Calculated properties

Calculations on a substitutional N impurity at the O site complexed with a substitutional Ge impurity at the Y site in cubic O3Y2 in No. 206 (charge +3, C1 symmetry, atom: the defect's N, with 1 O, 1 Ge and 1 Y as neighbours) with r²SCAN yield an Einstein wavenumber ν̃_E in the stiffest direction with the remaining atoms held fixed of 802 cm-1, an Einstein wavenumber along the intermediate principal axis (all other atoms fixed) of 581 cm-1 and a lowest vibrational wavenumber from the single-atom partial Hessian (all other atoms frozen) of 215 cm-1.
With scalar-relativistic Hartree-Fock, we obtain for an isolated pair of neutral Lu and Pb atoms (lowest electronic state found, classical scattering by the repulsive part of the potential, by centre-of-mass energy) (remark: not checked against measurements) a momentum-transport cross section for collisions at 100 eV of 6.02 Å², a momentum-transport cross section for collisions at 300 eV of 3.85 Å², a momentum-transport cross section for collisions at 1000 eV of 2.25 Å² and a momentum-transport cross section for collisions at 3000 eV of 1.31 Å².
Calculations on an O atom (bonded to 1 In and 2 Zn; to 1 In, 1 Ga and 2 Zn without the defect; 3.05 Å from the defect) at interstitial H (charge -1; as a hydroxyl; nearest metals Zn at 2.5 Å, Zn at 2.6 Å, In at 2.8 Å, Ga at 2.9 Å and Zn at 3.1 Å) in amorphous InGaZnO4 of low density (5.24 g/cm³) with r²SCAN (remark: not checked against measurements; a learned potential made the glass; the structure isn't a minimum in HSE06; metals trap two of the electrons, and in HSE06 such forms are almost never as stable as charge +1; without the cell's charged background, about 0.2 eV higher per unit of positive charge; with the core hole its sign may differ) yield an O 1s XPS binding energy shift (initial-state approximation) referenced to the mean of all O sites in the defect-free film of -0.44 eV and an initial-state chemical shift of the O 1s XPS binding energy from the same atom's defect-free value of -0.94 eV.
Calculations on a surface Pd atom (bonded to H and 9 Pd; level with the adsorbate-free surface's top heavy atom; one of 6 alike) beside reacted AsH3 (split into As (on Pd) and 3 × H (on Pd)) on bare Pd(111) (coverage 0.95 per nm²) with PBEsol ΔSCF on r²SCAN+rVV10 geometries (remark: its lab check passed, but had no case like this; other products may be lower) yield a Pd 3d5/2 core-level binding energy relative to EF (calibrated against one experimental peak) of 335.04 eV and a ΔBE(Pd 3d5/2) vs. the substrate peak of -0.04 eV.
Calculations on Au on Si's site next to Sb on Si's site in diamond cubic Si in Fd-3m (charge 0, spin 1, about C3v symmetry, nucleus: Sb with 3 Si at 2.52 to 2.53 Å and 1 Au at 2.62 Å, part of the defect, 2.62 Å from the atom with the most spin) with HSE (remark: the ground state is unsure; rough, as it's sensitive to the k-mesh; the isotropic part lacks core polarization) yield a ¹²¹Sb isotropic hyperfine parameter a of -90.0 MHz and an anisotropic HFCC A_dip(¹²¹Sb) (with A∥ = A_iso + 2A_dip) of -2.40 MHz.
With HSE, we obtain for an O-site vacancy complexed with a substitutional Ba impurity at the Hf site in monoclinic HfO2 in No. 14 (O site with Hf coordination number 3 and average bond distance 2.08 Å, supercell moment 0 μB for charge 0, 1 μB for charge -1) (remark: such values missed their lab check) a reorganization energy in charge state 0, from the optimized geometry of charge state -1 of 1.30 eV, a SHR in charge state 0, from the geometry of charge state -1 of 50, a 1D effective phonon energy ħΩ, charge 0, 0/-1 CCD of 22 meV and a 1D effective phonon energy ħΩ, charge -1, 0/-1 CCD of 25 meV.
With PBE0-D3(BJ)/SMD//B3LYP-D4 with 12 explicit outer waters, we obtain for the aqueous equilibrium [TiO(H2O)5]²⁺ + C2H6O2 ⇌ [TiO(C2H6O2)(H2O)3]²⁺ + 2 H2O (ligand, in any protonation state: ethylene glycol) (remark: not checked against measurements, and ωB97M-V/SMD's mean absolute error on binding constants is 2.5 log units) a common logarithm of the reaction equilibrium constant at 25 °C of 2.9.
Calculations on an O atom (bonded to 2 Ga and 1 Zn; to 2 Ga and 2 Zn without the defect; 3.12 Å from the defect) at an O vacancy (charge +2; the missing O was bonded to 1 Ga and 3 Zn; nearest metals Ga at 2.2 Å, Zn at 2.7 Å, Zn at 2.8 Å, Zn at 2.8 Å and Zn at 3.1 Å) in amorphous Ga-Zn-O with Ga:Zn = 1:1 with r²SCAN (remark: not checked against measurements; a learned potential made the glass; includes a lasting rearrangement of the glass; without the cell's charged background, about 0.2 eV higher per unit of positive charge; with the core hole its sign may differ) yield an O 1s XPS binding energy shift (initial-state approximation) referenced to the mean of all O sites in the defect-free film of -0.28 eV and an initial-state chemical shift of the O 1s XPS binding energy from the same atom's defect-free value of -0.49 eV.
With RPBE, we obtain for interstitial B at the coincidence interface of IrAl(110) with O-terminated α-quartz SiO2(0001) (one impurity atom per 1.27 nm², near-coincidence match of 10:6 surface cells, in-plane rotation 0°, misfit accommodated by straining SiO2 1.4% and -0.6%) (remark: the same calculation in r2SCAN missed its lab check; an idealized interface, with no sites tried inside the SiO2; the partner has distorted; the conductor would break within itself first; the fracture surfaces are metastable; the bare oxygen-rich face may have a lower form) a change in Griffith work of interfacial separation per solute atom (Rice-Wang, negative if embrittling), solute on the IrAl fracture surface of 0.56 eV.
With harmonic transition-state theory on rev-vdW-DF2, we obtain for the reaction CH3C(C)CH* → CH3CC* + CH* on Al/Cu-terminated θ-CuAl2(101) (remark: this method missed its lab check on barriers) a log10(kf/s⁻¹) at 200 °C of -3.3, a log10(kf/s⁻¹) at 300 °C of -0.5, a log10(kf/s⁻¹) at 400 °C of 1.5 and a base-10 logarithm of the per-site reverse rate constant in s⁻¹ at 300 °C and unit coverages of 7.6.
With HISS, we obtain for a substitutional Be impurity at the Zr site in monoclinic O2Zr (overall spin moment 0 μB when the defect charge is 0, 1 μB when it is -1, metastable arrangement when it is -1) (remark: it has rearranged away from the named sites; the same atoms are lower as another defect; a lower electronic state was found; one charge is never the lowest (negative U); one vibration describes it poorly; the host also self-traps holes; such barriers missed their lab check, and real ones can be far lower) a classical barrier to hole trapping by the defect in charge state -1, from configuration-coordinate curves of 0.77 eV.
Calculations on γ-InSe in space group R3m with Zn on 3.12% of its In sites, N(Zn) = 5.3×10²⁰ cm⁻³ (bulk layered, fixed cell of the undoped crystal (r2SCAN+rVV10), periodic neutral dopants, lower-half site (along z) with 3 Se and 1 In nearest neighbors, 3m site, SOC excluded) with r²SCAN on r²SCAN+rVV10 geometries (remark: not checked against measurements; another form is close in energy, and other methods may prefer it) yield a Fermi level depth below the valence band maximum (undoped host, rigid-band approximation, same hole concentration) of 0.312 eV and a DOS(EF) of the pristine host under equivalent rigid-band hole doping of 2.9e+21 per eV per cm³.
With GGA-PBEsol, we obtain for diffusion of Ru within the plane of the Σ3 (111)/[1-10] symmetric tilt GB of FCC Rh (remark: the same calculation in r2SCAN missed its lab check; not relaxed in its magnetic state) an activation energy difference relative to bulk diffusion, along the easiest direction of -0.52 eV and a Qgb − Qv + E_seg (minimum over directions, E_seg < 0 for segregation) of -0.54 eV.
Calculations on the etch step *Al + *OH + HCl(g) + H2O(g) → *Al-Cl + H2O(g) + H2O(g) (HCl turning OH into H2O, with H2O as the proton's relay) on hydroxylated α-Al2O3(0001) with 5.1 terminal and 5.1 bridging OH per nm² (supercell cross-section 1.37 nm²) with HSE06-D3(BJ)//r²SCAN+rVV10 (remark: the saddle covers only a later part of the step) yield a calculated E_gap (thin slab, incl. surface states, TS) of 6.11 eV.
With r²SCAN, we obtain for an added O atom (bonded to 4 Ta at 2.02 to 2.12 Å; 3.4 Å into the electrode from the electrode's outer plane) at interstitial O (3.4 Å into the electrode from the electrode's outer plane) in a stack of metal-insulator-metal stack (monoclinic HfO2(001), TaN(001) electrodes) (remark: one small model of the interface; the stack has a lower, rebuilt form; includes a wider rearrangement of the stack) an O Bader charge (ground state) of -1.29 e.
With r²SCAN with semicore states, we obtain for an O atom (bonded to 2 Ga and 1 Zn at 1.82 to 1.97 Å) in amorphous Ga-Zn-O with Ga:Zn = 2:1 (undefected host, quenched structure no. 4) (remark: such values missed their lab check; a learned potential made the glass) a ¹⁷O quadrupolar coupling constant C_Q of 6.08 MHz.
With r²SCAN, we obtain for B on Mg's site in MgO in Fm-3m (net spin 1 μB at charge 0 and 0 μB at charge -1) (remark: one vibration describes it poorly; from an extrapolated curve; such values missed their lab check) a SHR in charge state -1, from the geometry of charge state 0 of 29.
With r²SCAN+rVV10, we obtain for the etch step *Sn + *OH + HBr(g) → *Sn-Br + H2O(g) (HBr turning OH into H2O; once the site has reacted with 1 HBr) on pristine rutile SnO2(110) (supercell cross-section 1.29 nm²) (remark: not checked against measurements; no saddle was found; sensitive to the slab's thickness) an energy barrier measured from the path's initial state of 0.00 eV.
With DD-PBE0 on HSE06 geometries, we obtain for a substitutional Te impurity at the O site in bixbyite In2O3 in No. 206 (charge +1, spin 1/2, about C1 symmetry, nucleus: O with 4 In at 2.17 to 2.26 Å, 3.51 Å from the atom with the most spin) (remark: this charge is never the stable one) a ¹⁷O hyperfine coupling (Axx + Ayy + Azz)/3 of -32.4 MHz, a uniaxial hyperfine constant b of the oxygen-17 nucleus (A∥ = a + 2b) of -5.72 MHz, an e²qQ/h for ¹⁷O of 2.23 MHz and a spin-up minus spin-down electron count in the atom's Voronoi cell of 0.041 electrons.
Calculations on a Si atom (in C6H18ClGaSbSi2; bonded to 3 C and Sb; one of 2 alike) of the adsorbed product of the step O-GaCl2* + Sb(SiMe3)3 → O-GaCl(Sb(SiMe3)2)* + SiMe3Cl (earlier: GaCl3 monomer binds at O-H and loses Cl as HCl) on (101)-oriented α-cristobalite SiO2 with a single-silanol surface concentration of 4.9 × 10¹⁴ cm⁻² (adsorbate coverage of 0.61 per nm²) with PBEsol ΔSCF on r²SCAN+rVV10 geometries (remark: not checked against measurements; the product may have lower forms; less sure, as electrons probably drifted into a level that the hole pulls down) yield a core-level Si 2p3/2 binding-energy shift (relative to Si bonded to 3 C and Sb in gaseous Sb(SiMe3)3) of 0.16 eV.
Calculations on the loss of one H atom from adsorbed CH2CHCC to the Si/Ti-terminated Ti5Si3(0001) surface, leaving CHCHCC* and H* with rev-vdW-DF2 (remark: this method missed its lab check; the program warned about an electronic state) yield an intrinsic activation energy of the surface step, from the adsorbed reactant of 1.06 eV.
Calculations on a substitutional Zr impurity at the Al site complexed with a substitutional Zr impurity at the Al site in 2H-AlN (charge +1, spin 1/2, about Cs symmetry, nucleus: Al with 4 N at 1.88 to 1.89 Å, 5.33 Å from the atom with the most spin) with DD-PBE0 on HSE06 geometries yield a ²⁷Al quadrupolar coupling constant of 1.46 MHz and a spin-up minus spin-down electron count in the atom's Voronoi cell of 0.004 electrons.
Calculations on the etch step *Ga + *NH2 + HI(g) → *Ga-I + NH3(g) (HI turning NH2 into NH3) on GaN(0001) with 75% of the surface Ga atoms terminated by NH2 and 25% by NH3 (1.05 nm^2 surface supercell) with RPBE//r²SCAN+rVV10 (remark: not checked against measurements; a higher saddle may lie on the way; the polar slab has an unscreened field; the saddle covers only a later part of the step; the saddle may be that of another motion) yield an activation barrier relative to the initial state of 1.01 eV and an energy of the transition state relative to the isolated reactants of 0.40 eV.
With HISS, we obtain for an intact Si-O bond near the interface of HfO2/SiO2 on Si(110) (1.0 Å into the amorphous SiO2 from interface 1, the upper (110) face of Si against SiO2, total charge 0, reaction: among the atoms of Si-O + H2O, a step that breaks O-H and forms O-H, O-Hf and Si-O) (remark: one path at one site in one model; a more direct path may be much lower; an end point may not be fully relaxed; may include a change elsewhere in the stack; not checked against measurements) an ETS − EIS of 0.75 eV and an activation energy for the reverse reaction, Ea,r of 0.41 eV.